Computed values

According to DFT (r2SCAN), monoclinic MnGaS2I in P2/m, #10 (same cell size and shape as MnGaSe2I) has a largest atomic spin magnetic moment of 4.403 Bohr magnetons. At the PBE+U level, monoclinic sodium lithium manganese oxide (NaLiMn2O4) in P2, #3 shows a largest atomic spin magnetic moment of 3.729 Bohr magnetons.